First-principles data

With DFT-HSE06, we obtain for the complex formed by indium on the hafnium site and an oxygen monovacancy in monoclinic HfO2 [#14] (charge 0, spin 1/2, on the O site with 3 Hf at a mean 2.08 Å, about C1 symmetry, nucleus: Hf with 6 O at 1.99 to 2.22 Å, 3.26 Å from the atom with the most spin) (remark: this charge is never the stable one; the isotropic part lacks core polarization) a principal ¹⁷⁷Hf hyperfine value (smallest in size) of 50.7 MHz, a principal ¹⁷⁷Hf hyperfine value (middle in size) of 51.3 MHz and a principal ¹⁷⁷Hf hyperfine value (largest in size) of 67.1 MHz.